Simulation summary

Task: estimate the r²SCAN on HSE06 geometries result for a H interstitial defect neighboring a H interstitial defect in theta-Al2O3 (C2/m) (charge +1, spin 1/2, about C1 symmetry, nucleus: O with 3 Al at 1.77 to 1.87 Å, 2.19 Å from the atom with the most spin) (remark: this charge is never the stable one; in a test radical the isotropic part was over 25% off the all-electron value).
Answer: isotropic ¹⁷O hyperfine constant A_iso -42.9 MHz and electron–nuclear dipolar coupling constant T for ¹⁷O (A∥ = A_iso + 2T) -8.15 MHz

Task: estimate the PBEsol on HSE06 geometries result for a vanadium atom occupying a Hf lattice site in monoclinic HfO2 (charge -2, spin 3/2, about C1 symmetry, nucleus: O with 2 Hf at 1.98 to 2.06 Å and 1 V at 2.15 Å, 2.15 Å from the atom with the most spin).
Answer: isotropic ¹⁷O hyperfine constant A_iso 3.25 MHz, electron–nuclear dipolar coupling constant T for ¹⁷O (A∥ = A_iso + 2T) -0.33 MHz, ¹⁷O quadrupolar coupling constant C_Q -1.10 MHz and net spin within the atom's Voronoi cell 0.034 electrons